We ran vdW-DF2 on the trigonal SnPb2STe2(11-20) surface in P-3m1 (4.4 Å thin film) (remark: doubtful: it includes the strain energy of another functional's geometry) and found that its γ_surf is 0.23 J/m2.

We ran r2SCAN+rVV10 on the (110) surface of Ti2CrRh in P4/mmm (8.5 Å film) and found that its γ_surf is 2.39 J/m2.

When the monoclinic BiTl5Te4(100) surface in C2/m (9.6 Å thin film) is calculated with DFT-LDA (remark: doubtful: it includes the strain energy of another functional's geometry), the γ_surf is 0.22 J/m2.

When the (010) surface of La4Br5Cl in C2/m (4.0 Å film) is calculated with r²SCAN, the γ_surf is 0.48 J/m2.